At the transition-state theory on RPBE with PBEsol's prefactor level, a single Ti atom adsorbed at a close-packed step of Rh(100) (remark: the same calculation in r2SCAN+rVV10 missed its lab check on barriers; the prefactor is assumed, and may be tenfold off) shows a rate per path of descending the step by exchange (25 °C) of 20 s⁻¹, a rate per path of descending the step by exchange (100 °C) of 3400 s⁻¹, a rate per path of descending the step by exchange (250 °C) of 1.2e+06 s⁻¹ and a rate per path of descending the step by exchange (400 °C) of 3.1e+07 s⁻¹.
According to ωB97M-V//ωB97X-D3(BJ), gaseous SnCl2(NMe2) (name: dichloro(dimethylamido)tin) (remark: not checked against measurements; the ion is at best metastable) has an adiabatic ionization energy of 7.99 eV.